Simulation summary

Within r²SCAN+rVV10, VNiCl4I2 (space group C2/m, No. 12) is found to have a total magnetic moment per atom of 0.4 μB per atom.

Within DFT-LDA, Mo2In2C (space group P63/mmc, No. 194) (-1% biaxial strain in the (0001) plane) is found to have an electronic density of states near the Fermi level (within about 0.2 eV) of 0.474 states/eV per atom.

BeZn3TeS3 (space group Ima2) was studied in PET-MAD-S 1.6 (machine-learned potential), where its E_f equals -0.9 eV per atom.

Sn4Se3SC4N4F4 (space group Pm, No. 6) was studied in HSE06 hybrid DFT, where its calculated band-gap energy equals 3.3 eV.

Within r2SCAN meta-GGA, Sc3GeN2 (space group P63/mmc, No. 194) (at 3 GPa) is found to have a dilatation ΔV/V of -1.921 %.

Ti6Si2BC (space group C2/m, No. 12) was studied in r2SCAN meta-GGA, where its mean atomic volume equals 14 Å^3/atom.

ilmenite-type ZnGeO3 (-0.75% biaxial strain in the (11-20) plane) was studied in PET-MAD-S 1.6 (machine-learned potential), where its strain energy per atom equals 1.197 meV/atom and its mean in-plane normal stress in the tension-positive convention equals -2.619 GPa.

Within HISS+SOC, CaTaNO2 (space group P4mm, No. 99) (remark: without LO-TO splitting) is found to have a highest Γ-point phonon frequency of 848 cm⁻¹.